r2SCAN gives Ga4AsSb3 (Amm2) (Amm2 order with 42% unlike pairs) a relative energy E_rel (reference: Pmm2 ordering) of 8.352 meV atom⁻¹.

PBE+D3(BJ) gives ordered MoS1.5Se0.5 (Pmn21, No. 31) a relative energy E_rel (reference: Pmm2 ordering) of -2.593 meV atom⁻¹.

MACE-MPA-0+D3(BJ) (machine-learned potential) predicts that Ba2ScTaO6 (P4/mmm, No. 123) (P4/mmm order with 33% unlike pairs) has a relative energy E_rel (reference: Pmm2 ordering) of 0.194 meV atom⁻¹.

PBEsol predicts that ordered Sc0.5In0.5N (Pmmm, No. 47) has a relative energy E_rel (reference: Pmm2 ordering) of -18.86 meV atom⁻¹.

LAK predicts that YSc2AlN4 (C2, No. 5) (remark: doubtful: it includes the strain energy of another functional's geometry) has a relative energy E_rel (reference: Pmm2 ordering) of -43.28 meV atom⁻¹.

r2SCAN+D3(BJ) gives W2S3Se (P21/m) a relative energy E_rel (reference: Pmm2 ordering) of -0.629 meV atom⁻¹.

PBE predicts that Ba2HfTiO6 (P4/mmm, No. 123) (remark: doubtful: it includes the strain energy of another functional's geometry) has a relative energy E_rel (reference: Pmm2 ordering) of 7.103 meV atom⁻¹.

PBE predicts that Sc2InGaN4 (C2, No. 5) has a relative energy E_rel (reference: Pmm2 ordering) of 3.493 meV atom⁻¹.

PBEsol predicts that BaSrTi2O6 (Fm-3m) (remark: doubtful: the cells may differ in a second way, such as a distortion that only some of them made, so their differences needn't come from the stated change) has a relative energy E_rel (reference: Pmm2 ordering) of 7.560 meV atom⁻¹.

PET-OMat-S (machine-learned potential) gives In4P2AsSb (P-4m2, No. 115) a relative energy E_rel (reference: Pmm2 ordering) of 2.077 meV atom⁻¹.

PBEsol predicts that Sr2HfTiO6 (Fm-3m, No. 225) (remark: doubtful: the cells may differ in a second way, such as a distortion that only some of them made, so their differences needn't come from the stated change) has a relative energy E_rel (reference: Pmm2 ordering) of -10.77 meV atom⁻¹.

PBE gives GaAlPBi (P1, No. 1) a relative energy E_rel (reference: Pmm2 ordering) of 8.858 meV atom⁻¹.

PET-OMat-S+D3(BJ) (machine-learned potential) predicts that Ga3AlAs4 (Fmm2) has a relative energy E_rel (reference: Pmm2 ordering) of 0.254 meV atom⁻¹.

LDA gives Hf3ZrO8 (P-1) (remark: doubtful: it includes the strain energy of another functional's geometry) a relative energy E_rel (reference: Pmm2 ordering) of 0.106 meV atom⁻¹.

rev-vdW-DF2 gives AlPb2NbO6 (I4mm, No. 107) (Amm2 order with 100% unlike pairs) (remark: doubtful: it includes the strain energy of another functional's geometry) a relative energy E_rel (reference: Pmm2 ordering) of -16.65 meV atom⁻¹.

PET-OMAD-S (machine-learned potential) gives InGaAsSb (Pm, No. 6) a relative energy E_rel (reference: Pmm2 ordering) of 5.538 meV atom⁻¹.

rigid-ion Morse (force field) predicts that ordered Sn0.75Ge0.25O2 (Cmmm, No. 65) has a relative energy E_rel (reference: Pmm2 ordering) of -12.95 meV atom⁻¹.

r2SCAN predicts that InGaAl2N4 (Aem2, No. 39) has a relative energy E_rel (reference: Pmm2 ordering) of -0.504 meV atom⁻¹.

AM05 predicts that In2AlGaAs3Sb (Amm2) (Amm2 order with 50% unlike pairs) (remark: doubtful: it includes the strain energy of another functional's geometry) has a relative energy E_rel (reference: Pmm2 ordering) of 8.351 meV atom⁻¹.

PBE predicts that ordered Ta0.5Nb0.5P (Cm, No. 8) (remark: doubtful: it includes the strain energy of another functional's geometry) has a relative energy E_rel (reference: Pmm2 ordering) of 0.096 meV atom⁻¹.

LDA predicts that ordered Ta0.5Nb0.5N (Fdd2, No. 43) (remark: doubtful: it includes the strain energy of another functional's geometry) has a relative energy E_rel (reference: Pmm2 ordering) of 1.523 meV atom⁻¹.

PBE predicts that KLaTi2O6 (P4/mmm, No. 123) (remark: doubtful: it includes the strain energy of another functional's geometry) has a relative energy E_rel (reference: Pmm2 ordering) of 18.87 meV atom⁻¹.

LDA predicts that In3P2As (Imm2, No. 44) (remark: doubtful: it includes the strain energy of another functional's geometry) has a relative energy E_rel (reference: Pmm2 ordering) of -1.229 meV atom⁻¹.

WC gives HgCdSeTe (I-4m2, No. 119) (remark: doubtful: it includes the strain energy of another functional's geometry) a relative energy E_rel (reference: Pmm2 ordering) of -1.328 meV atom⁻¹.